DFT results

| Crystal | Case | Theory | Remark | log10(D [cm²/s]) (q = +2, T = 100 °C) | log10(D [cm²/s]) (q = +2, T = 200 °C) | log10(D [cm²/s]) (q = +2, T = 300 °C) | log10(D [cm²/s]) (q = +2, T = 400 °C) |
|---|---|---|---|---|---|---|---|
| missing oxygen atom in an amorphous InGaZnO4 network quenched at 3 K/ps | structure 7, 168 atoms per cell | HISS + transition-state theory with r²SCAN prefactors | a learned potential made the glass; not checked against measurements | -24.4 | -19.6 | -16.4 | -14.1 |